Relaxed structures from a DFT study of a free-standing (0001) film of 7 cation layers cut from wurtzite (P63mc) GaN; 2×2 cell, with 3 × (OH⁻ added on the positive face and H⁺ added on the negative face), doped with 1 Y for Ga per 35 Å² cell

They can include metastable forms, forms that only their symmetry keeps from distorting, and reference structures, such as a clean host or a free molecule. Many lattices were held, and may come from another functional. Learned potentials proposed many of the starting structures, and made any amorphous part.

A film (27 Ga, 6 H, 28 N, 3 O and 1 Y atoms), relaxed in r2SCAN+rVV10:
65
Lattice="6.3693 0 0 3.1847 5.516 0 0 0 33.5" pbc="T T F"
H 3.19 1.784 6.993
H 6.344 1.784 6.993
H 7.952 4.569 6.993
N 3.172 1.795 8.013
N 6.361 1.795 8.013
N 7.951 4.549 8.013
N 4.767 4.552 7.951
Ga 1.582 0.797 8.596
Ga 4.767 0.874 8.641
Ga 3.241 3.671 8.596
Ga 6.293 3.671 8.596
N 1.583 0.88 10.555
N 4.767 0.873 10.56
N 3.169 3.627 10.554
N 6.366 3.628 10.554
Ga 3.166 1.797 11.211
Ga 6.368 1.797 11.21
Ga 4.768 4.55 11.193
Ga 7.952 4.54 11.211
N 4.768 4.548 13.145
N 3.176 1.791 13.155
N 6.359 1.792 13.154
N 7.953 4.551 13.155
Ga 1.582 0.869 13.796
Ga 4.768 0.872 13.802
Ga 3.178 3.632 13.8
Ga 6.359 3.632 13.8
N 1.582 0.868 15.741
N 4.77 0.872 15.748
N 3.18 3.63 15.747
N 6.365 3.632 15.747
Ga 3.172 1.788 16.386
Ga 6.365 1.792 16.392
Ga 4.773 4.549 16.396
Ga 7.958 4.55 16.398
N 3.164 1.78 18.327
N 6.368 1.795 18.337
N 4.779 4.546 18.344
N 7.966 4.553 18.347
Ga 1.577 0.868 19.003
Ga 4.766 0.891 18.978
Ga 3.19 3.611 18.975
Ga 6.375 3.629 18.988
N 4.757 0.914 20.909
N 3.203 3.591 20.917
N 6.394 3.637 20.945
N 1.557 0.853 20.96
Ga 4.781 4.515 21.536
Ga 8.005 4.584 21.489
Ga 3.155 1.77 21.636
Ga 6.338 1.805 21.624
O 8.286 4.75 23.28
O 4.837 4.497 23.472
N 3.07 1.69 23.564
N 6.309 1.794 23.56
Ga 1.495 0.825 24.107
Ga 4.617 0.86 24.355
Ga 6.11 3.432 24.593
Y 3.057 3.692 24.822
N 7.302 4.662 25.523
O 4.79 2.526 25.623
N 0.945 0.225 25.868
H 6.708 0.891 26.343
H 7.011 4.78 26.495
H 4.877 5.488 26.507

A film (27 Ga, 6 H, 28 N, 3 O and 1 Y atoms), relaxed in r2SCAN+rVV10:
65
Lattice="6.3693 0 0 3.1847 5.516 0 0 0 33.6" pbc="T T F"
H 3.085 2.002 7.011
H 6.238 2.002 7.011
H 7.846 4.787 7.011
N 3.068 2.012 8.031
N 6.256 2.012 8.031
N 4.662 4.769 7.969
N 7.847 4.767 8.031
Ga 1.477 1.015 8.613
Ga 3.136 3.888 8.614
Ga 6.188 3.888 8.614
Ga 4.662 1.092 8.659
N 1.477 1.099 10.571
N 4.661 1.092 10.578
N 3.063 3.846 10.571
N 6.261 3.846 10.572
Ga 3.059 2.016 11.228
Ga 6.263 2.016 11.228
Ga 4.662 4.769 11.21
Ga 7.846 4.758 11.228
N 3.067 2.011 13.17
N 6.252 2.01 13.171
N 4.66 4.769 13.163
N 7.845 4.769 13.171
Ga 1.475 1.089 13.816
Ga 4.658 1.092 13.813
Ga 3.071 3.851 13.817
Ga 6.25 3.851 13.815
N 1.473 1.09 15.763
N 4.654 1.09 15.756
N 3.068 3.85 15.764
N 6.249 3.848 15.761
Ga 3.066 2.01 16.411
Ga 6.245 2.006 16.402
Ga 4.66 4.768 16.416
Ga 7.842 4.77 16.404
N 6.234 1.999 18.344
N 7.84 4.773 18.347
N 3.063 2.011 18.358
N 4.664 4.769 18.367
Ga 1.461 1.105 19
Ga 4.649 1.088 19.019
Ga 6.265 3.83 18.991
Ga 3.057 3.853 18.995
N 1.446 1.118 20.943
N 6.281 3.806 20.933
N 3.057 3.863 20.938
N 4.633 1.079 20.98
Ga 4.686 4.778 21.465
Ga 3.041 2.019 21.616
Ga 7.833 4.762 21.596
Ga 6.215 1.985 21.67
O 4.889 4.758 23.268
N 3.001 2.15 23.509
N 6.121 2.015 23.65
O 7.82 4.738 23.56
Ga 7.753 2.908 24.16
Ga 4.492 3.125 24.201
Ga 5.933 0.274 24.679
Y 2.815 0.352 24.931
N 4.03 4.54 25.53
O 4.644 0.825 25.847
N 1.534 2.308 25.986
H 7.025 2.185 26.486
H 3.716 4.332 26.477
H 2.16 2.832 26.589

A film (27 Ga, 6 H, 28 N, 3 O and 1 Y atoms), relaxed in r2SCAN+rVV10:
65
Lattice="6.3693 0 0 3.1847 5.516 0 0 0 33.6" pbc="T T F"
H 3.162 1.854 6.996
H 6.342 1.853 6.995
H 7.937 4.615 6.996
N 3.154 1.858 8.016
N 6.35 1.858 8.015
N 4.752 4.613 7.953
N 7.937 4.606 8.016
Ga 1.567 0.856 8.604
Ga 4.752 0.935 8.629
Ga 3.228 3.733 8.605
Ga 6.276 3.733 8.604
N 4.753 0.935 10.545
N 1.567 0.939 10.564
N 3.157 3.691 10.564
N 6.348 3.691 10.563
Ga 3.158 1.855 11.205
Ga 6.347 1.856 11.207
Ga 4.753 4.613 11.22
Ga 7.936 4.61 11.206
N 3.172 1.846 13.143
N 6.332 1.848 13.146
N 7.934 4.627 13.145
N 4.753 4.612 13.188
Ga 4.751 0.935 13.828
Ga 1.567 0.962 13.793
Ga 3.136 3.679 13.787
Ga 6.367 3.68 13.798
N 1.566 1.067 15.712
N 3.041 3.627 15.703
N 6.454 3.629 15.72
N 4.75 0.936 15.805
Ga 3.14 1.868 16.441
Ga 6.36 1.863 16.448
Ga 7.939 4.593 16.443
Y 4.739 4.612 16.56
N 6.35 1.847 18.436
N 3.155 1.864 18.426
N 7.949 4.611 18.429
N 4.734 4.603 18.755
Ga 4.738 0.938 19.11
Ga 6.38 3.682 19.144
Ga 1.585 0.965 19.182
Ga 3.121 3.664 19.222
N 1.604 0.956 21.115
N 4.722 0.952 21.076
N 6.396 3.691 21.061
N 3.129 3.673 21.191
Ga 4.783 4.594 21.617
Ga 6.346 1.86 21.662
Ga 7.918 4.644 21.782
Ga 3.158 1.85 21.917
N 6.387 1.859 23.525
O 4.904 4.567 23.516
O 7.758 4.721 23.655
N 3.1 1.776 23.915
Ga 1.435 0.793 24.254
Ga 4.921 1.078 24.534
Ga 6.356 3.534 24.464
Ga 3.224 3.545 24.978
N 3.271 5.514 25.496
O 4.889 2.842 25.61
N 7.787 3.331 25.937
H 0.197 0.069 26.507
H 7.56 2.496 26.476
H 7.711 4.096 26.605

A film (27 Ga, 6 H, 28 N, 3 O and 1 Y atoms), relaxed in r2SCAN+rVV10:
65
Lattice="6.3693 0 0 3.1847 5.516 0 0 0 33.6" pbc="T T F"
H 3.222 1.167 6.991
H 5.389 4.925 6.989
H 6.359 1.862 7.171
N 3.194 1.628 7.894
N 4.978 4.72 7.894
N 7.888 4.657 7.988
N 6.36 1.862 8.193
Y 3.241 3.662 8.589
Ga 4.763 0.835 8.738
Ga 1.615 0.924 8.744
Ga 6.45 3.758 8.737
N 1.573 0.95 10.684
N 4.741 0.963 10.702
N 6.33 3.716 10.701
N 3.158 3.713 10.84
Ga 3.162 1.873 11.407
Ga 6.337 1.878 11.352
Ga 4.754 4.629 11.408
Ga 7.927 4.635 11.383
N 3.153 1.863 13.344
N 6.343 1.875 13.308
N 4.758 4.641 13.345
N 7.921 4.64 13.335
Ga 1.56 0.958 13.989
Ga 4.751 0.956 13.98
Ga 3.152 3.717 13.957
Ga 6.342 3.711 13.986
N 1.559 0.957 15.931
N 4.748 0.959 15.924
N 3.153 3.715 15.907
N 6.339 3.711 15.934
Ga 3.154 1.882 16.563
Ga 6.337 1.872 16.582
Ga 4.737 4.63 16.571
Ga 7.938 4.636 16.566
N 3.152 1.886 18.507
N 6.336 1.867 18.526
N 4.731 4.628 18.521
N 7.941 4.641 18.512
Ga 6.345 3.72 19.125
Ga 1.576 0.957 19.161
Ga 4.726 0.961 19.174
Ga 3.141 3.705 19.197
N 6.356 3.723 21.05
N 1.589 0.949 21.102
N 4.711 0.971 21.119
N 3.131 3.702 21.176
Ga 6.341 1.883 21.655
Ga 4.766 4.611 21.668
Ga 7.901 4.656 21.775
Ga 3.141 1.869 21.906
N 6.389 1.884 23.521
O 4.896 4.587 23.55
O 7.753 4.731 23.653
N 3.093 1.802 23.91
Ga 1.431 0.824 24.269
Ga 4.914 1.097 24.521
Ga 6.358 3.549 24.478
Ga 3.227 3.569 24.982
N 0.076 0.024 25.499
O 4.886 2.852 25.614
N 7.789 3.352 25.947
H 0.17 0.104 26.512
H 7.565 2.521 26.492
H 7.714 4.121 26.611

A film (27 Ga, 6 H, 28 N, 3 O and 1 Y atoms), relaxed in r2SCAN+rVV10:
65
Lattice="6.3693 0 0 3.1847 5.516 0 0 0 33.6" pbc="T T F"
H 2.778 2.089 6.978
H 6.768 2.089 6.977
H 7.958 4.15 6.978
N 3.022 1.948 7.954
N 6.525 1.948 7.953
N 7.958 4.432 7.954
N 4.773 4.614 8.154
Ga 1.588 0.892 8.724
Y 4.774 0.938 8.665
Ga 3.219 3.718 8.724
Ga 6.327 3.718 8.723
N 1.587 0.953 10.702
N 3.165 3.685 10.702
N 6.38 3.684 10.701
N 4.773 0.935 10.871
Ga 4.773 4.612 11.336
Ga 3.164 1.864 11.421
Ga 6.381 1.864 11.422
Ga 7.957 4.594 11.421
N 4.773 4.61 13.306
N 3.169 1.858 13.359
N 6.375 1.859 13.361
N 7.955 4.598 13.359
Ga 1.587 0.924 13.996
Ga 4.772 0.933 13.976
Ga 3.186 3.695 13.992
Ga 6.357 3.695 14
N 1.587 0.925 15.941
N 4.771 0.933 15.927
N 3.183 3.692 15.933
N 6.36 3.692 15.947
Ga 6.362 1.845 16.584
Ga 3.181 1.854 16.576
Ga 4.765 4.607 16.597
Ga 7.962 4.613 16.578
N 6.362 1.841 18.532
N 3.177 1.859 18.52
N 4.757 4.602 18.542
N 7.967 4.615 18.524
Ga 6.373 3.692 19.137
Ga 1.601 0.932 19.174
Ga 4.753 0.935 19.186
Ga 3.166 3.679 19.21
N 1.615 0.923 21.115
N 4.738 0.945 21.131
N 6.383 3.697 21.062
N 3.157 3.676 21.189
Ga 6.368 1.857 21.667
Ga 4.793 4.585 21.679
Ga 7.928 4.631 21.787
Ga 3.168 1.843 21.919
N 6.416 1.858 23.533
O 4.922 4.561 23.562
O 7.779 4.705 23.665
N 3.12 1.775 23.922
Ga 1.457 0.797 24.28
Ga 4.942 1.071 24.534
Ga 6.385 3.522 24.49
Ga 3.254 3.542 24.994
N 3.287 5.513 25.511
O 4.913 2.825 25.627
N 7.817 3.325 25.959
H 0.197 0.077 26.523
H 7.592 2.494 26.504
H 7.742 4.094 26.623
